DFT results

formula & symmetry & case & functional & remark & ΔE (vs. Pmn21 phase) [meV/atom] \\
\hline
ordered Ga0.5Al0.5N & Pm & - & MACE-MPA-0+D3(BJ) (machine-learned potential) & - & 1.28 \\
HGaO2 & Pnnm & - & MACE-MPA-0 (machine-learned potential) & - & 9.82 \\
ordered Mg0.5Zn0.5O & R-3m & - & PBEsol & doubtful: it includes the strain energy of another functional's geometry & -9.19 \\
SnO & Fm-3m & - & rev-vdW-DF2 & - & 347.9 \\
TiVO4 & I-4m2 & initially of Imm2 symmetry & LDA & doubtful: it includes the strain energy of another functional's geometry & -89.91 \\